With r²SCAN, we obtain for t-phase ZrO2 (space group P42/nmc) with 3.12 cation% Sc and 3.12 cation% Nb (stress-free, Zr30ScNbO64 SQS supercell, one configuration) (remark: not checked against measurements) a one third of the trace of the optical dielectric tensor of 5.10. With GGA-PBEsol, we obtain for t-HfO2 (space group P42/nmc) with uncompensated vacancies on 3.12% of the O sublattice (in-plane lattice fixed to that of the (111)-oriented polar phase under 0% biaxial strain, own lowest-energy orientation, Hf32O62 supercell) (remark: not checked against measurements) a one third of the trace of the optical dielectric tensor of 5.60.